formula	space group	measured	method	result
NdMnSiH	P4/nmm, tetragonal	-	r²SCAN	density 5.84 g/cm³; energy above competing phases -25 meV/atom; states at Fermi level 0.03 per eV per atom
Mn2BiP	P6_3/mmc, hexagonal	-	r²SCAN	density 7.58 g/cm³; energy above competing phases 163 meV/atom; cohesive energy 3.28 eV/atom; states at Fermi level 0.60 per eV per atom
K3MoO4F	R3m, rhombohedral	-	r²SCAN	density 3.01 g/cm³; energy above competing phases 14 meV/atom; cohesive energy 4.68 eV/atom
SrZn(CO3)2	P-42_1m, tetragonal	-	r²SCAN	density 3.40 g/cm³; energy above competing phases 58 meV/atom; cohesive energy 5.51 eV/atom
antifluorite Li2Te	Fm-3m	density 3.39 g/cm³ (fluorite, X-ray), cohesive energy 2.97 eV per atom (heats of formation)	r²SCAN	density 3.40 g/cm³; energy above competing phases -254 meV/atom; cohesive energy 3.00 eV/atom
Mn2Ni3Ge	P4/nmm, tetragonal	-	r²SCAN	density 8.15 g/cm³; cohesive energy 4.33 eV/atom; states at Fermi level 0.46 per eV per atom
Ba3SiO5	I4/mcm	-	r²SCAN	density 5.75 g/cm³; energy above competing phases -5 meV/atom; cohesive energy 5.93 eV/atom
L21 Co2MnAl	-	-	PBE	density 7.18 g/cm³; energy above competing phases -44 meV/atom; cohesive energy 4.69 eV/atom; states at Fermi level 0.41 per eV per atom
CrVO3	R-3, rhombohedral	-	r2SCAN+U	density 5.05 g/cm³; energy above competing phases -3 meV/atom
BaFe2As2	I4/mmm, tetragonal	-	r²SCAN	density 6.15 g/cm³; energy above competing phases -93 meV/atom; cohesive energy 4.11 eV/atom; states at Fermi level 0.09 per eV per atom
BaSrB2O5	I4/mcm, tetragonal	-	r²SCAN	density 4.76 g/cm³; energy above competing phases 66 meV/atom; cohesive energy 6.32 eV/atom
FeF3	R32, rhombohedral	FeF3 (R-3c): density 3.52 g/cm³ (293 K)	r2SCAN+U	density 3.77 g/cm³; energy above competing phases 65 meV/atom
Mn7Co6Al7	P4/mmm, tetragonal	-	r²SCAN	density 6.24 g/cm³; cohesive energy 4.14 eV/atom; states at Fermi level 0.41 per eV per atom
Mn2Co4SiB	P4/mmm, tetragonal	-	r²SCAN	density 7.87 g/cm³; energy above competing phases 194 meV/atom; cohesive energy 4.72 eV/atom; states at Fermi level 0.33 per eV per atom
BaMgGeO4	P6_3, hexagonal	-	r²SCAN	density 4.39 g/cm³; energy above competing phases 50 meV/atom; cohesive energy 5.32 eV/atom
full-Heusler Co2TiSi	-	-	r²SCAN	density 6.90 g/cm³; energy above competing phases -98 meV/atom; cohesive energy 5.39 eV/atom; states at Fermi level 0.20 per eV per atom